Computed values

When a dilute Tc impurity in PtB (R-3m, No. 166) is calculated with r2SCAN, the solution energy of Tc on the Pt site is 0.33 eV, the enthalpy of solution of Tc substituting for Pt at the solubility limit is 1.75 eV, the relaxation volume of Tc on the Pt site is -1.2 Å^3 and the Tc–vacancy binding energy for Tc on the Pt site is 0.07 eV.